Calculated properties

r2SCAN+U run on Ni₂Co(PO₄)₂ (P2₁, no. 4) finished: average net Bader charge per Ni atom = 1.40 e, average net Bader charge per Co atom = 1.48 e, average net Bader charge per P atom = 3.85 e, average net Bader charge per O atom = -1.50 e
DFT (r2SCAN) run on Sc₁₂Cr₅C₁₅ (P6̄2m, no. 189) finished: magnetic moment per atom = 0.05 μB/atom